Computed values

Q: What does r²SCAN give for LaSbO4 [C2/c]?
A: The formation energy is -2.54 eV/atom.

Q: What does r2SCAN+SOC give for monoclinic Ta2W2Ti [C2/m, no. 12]?
A: The formation energy is -0.01 eV/atom.

Q: What does rVV10 give for trigonal Re2STe3 [P-3m1, no. 164]?
A: The formation energy is 0.16 eV/atom.

Task: estimate the LAK result for triclinic BiSbS2Br2 [P-1, no. 2] (remark: doubtful: it includes the strain energy of another functional's geometry).
Answer: formation energy -0.63 eV/atom

Q: What does r²SCAN give for orthorhombic Sn2SiGe [Imm2, no. 44]?
A: The formation energy is 0.09 eV/atom.

Task: estimate the WC result for rhombohedral Ba2AgSb [R3m, no. 160].
Answer: formation energy -0.58 eV/atom

Task: estimate the AM05 result for tetragonal PdAl2Se4 [I-42m, no. 121].
Answer: formation energy -0.51 eV/atom

Q: What does r²SCAN give for Ga4PN2Sb [P-4m2]?
A: The formation energy is -0.10 eV/atom.

Task: estimate the r²SCAN result for tetragonal BeZn2 [I4/mmm, no. 139].
Answer: formation energy 0.16 eV/atom

Q: What does optB88-vdW give for CuInTeS [Cc] (remark: doubtful: it includes the strain energy of another functional's geometry)?
A: The formation energy is -0.37 eV/atom.

Task: estimate the r2SCAN+SOC result for tetragonal SrZn2InGa [I4mm, no. 107] (remark: doubtful: it includes the strain energy of another functional's geometry).
Answer: formation energy -0.38 eV/atom

Q: What does GGA-PBEsol give for Rb2YScS4 [P2/m]?
A: The formation energy is -1.85 eV/atom.

Task: estimate the HSE result for monoclinic Mg2Hg2S2SeTe [Cm, no. 8].
Answer: formation energy -0.79 eV/atom

Q: What does HSE give for TaNb3 [P2/m] (remark: doubtful: it includes the strain energy of another functional's geometry)?
A: The formation energy is 0.00 eV/atom.

Task: estimate the GGA-PBEsol result for tetragonal CuHg2AlS4 [I-4, no. 82].
Answer: formation energy -0.52 eV/atom

Task: estimate the HSE result for tetragonal HfTiAu2 [P4mm, no. 99].
Answer: formation energy -0.49 eV/atom

Task: estimate the r²SCAN result for monoclinic Zn2C3 [C2/m, no. 12].
Answer: formation energy 0.51 eV/atom

Task: estimate the r2SCAN+rVV10 result for rhombohedral Zr2GaC [R-3m, no. 166].
Answer: formation energy -0.86 eV/atom

Task: estimate the r²SCAN result for hexagonal TaNiAs [P63/mmc, no. 194].
Answer: formation energy -0.29 eV/atom

Task: estimate the AM05 result for monoclinic NbAl [Cm, no. 8] (remark: doubtful: it includes the strain energy of another functional's geometry).
Answer: formation energy -0.24 eV/atom

Q: What does HSE give for orthorhombic TaMo2Mn [Immm, no. 71]?
A: The formation energy is 0.38 eV/atom.

Q: What does optB88-vdW give for TaNb3Mo4 [Pmmm]?
A: The formation energy is -0.14 eV/atom.

Task: estimate the r²SCAN result for triclinic ZnGa2SSe3 [P1, no. 1].
Answer: formation energy -0.80 eV/atom

Task: estimate the r2SCAN+rVV10 result for tetragonal CuNi4AlP [P4/mmm, no. 123].
Answer: formation energy -0.47 eV/atom